Crystal	Space group	System	Theory	Remark	Result
trigonal SnSSe	P3m1	-	PBE+D3(BJ)	-	lattice constant a 3.751 Å; lattice constant c 11.86 Å
trigonal CuZnO$_2$	P3m1	O-site F (site 2 of 6), sublattice concentration 1/18	DFT-LDA	doubtful: it includes the strain energy of another functional's geometry	substitution energy -1.1 eV
ScAlN2	Cm	(010) surface, 5.1 Å film	GGA-PBE	-	surface energy 1.7 J/m2
hexagonal TiTaAlC(11$\bar{2}$0) surface	P6$_3$mc	d$_{slab}$ = 7.7 Å	r²SCAN	-	surface energy 2.9 J/m2
AlN(11$\bar{2}$0) surface	-	d$_{slab}$ = 4.7 Å	SCAN	doubtful: it includes the strain energy of another functional's geometry	surface energy 2.6 J/m2
orthorhombic Si$_4$CGe$_3$	Amm2	neutral Si-site vacancy (next to 1 C), simulation box of 32 atoms	GGA-PBEsol	-	density of states within about 0.4 eV of the Fermi level 0.204 states/eV per atom
GaAlSb2	P3m1	neutral Ga-on-Sb antisite (site 6 of 6), 36-atom cell, from the pure elements	DFT-LDA	-	formation energy 1.2 eV
orthorhombic Ta$_2$NbC$_3$(0 0 1) surface	Immm	d$_{slab}$ = 19.0 Å	PET-OMat-S (machine-learned potential)	-	surface energy 2.9 J/m2
rhombohedral SnGe$_3$I$_8$	R$\bar{3}$m	-	DFT-LDA	-	theoretical band gap 1.6 eV
trigonal InGa$_3$S$_4$	P3m1	S-site Cl (site 3 of 4), sublattice concentration 1/16	rev-vdW-DF2	doubtful: the moment doesn't fit the electron count, so bands are partly filled on this k-mesh	net spin moment of the cell 0.556 μB; largest spin moment on one atom 0.069 μB
alpha-TiBr$_3$	-	neutral Ti on the Br site, simulation box of 32 atoms	PBE+D3(BJ)	-	mean outward shift of the defect site's first shell of neighbours -0.131 Å; largest shift of a host atom 0.375 Å
BaSr2O3	P-3m1	(10-10) surface, 6.4 Å film	GGA-PBE	-	ionization energy 1.3 eV
rhombohedral Mg$_2$CdZn$_2$O$_5$	R3m	neutral interstitial Zn, 30-atom cell, μ$_i$ = μ$_i$(pure element)	revTPSS	doubtful: it includes the strain energy of another functional's geometry	formation energy 1.5 eV
tetragonal Ni$_3$Fe(1 0 0) surface	I4/mmm	d$_{slab}$ = 5.3 Å	GGA-PBE	-	surface energy 2.3 J/m2
rhombohedral B$_2$CSe	R3m	-	DFT-LDA	-	hole mass (harmonic mean over directions) 0.367 m_e
hexagonal BP	P6$_3$/mmc	neutral P-site vacancy, simulation box of 48 atoms	r²SCAN+rVV10	-	mean outward shift of the defect site's first shell of neighbours -0.104 Å; largest shift of a host atom 0.104 Å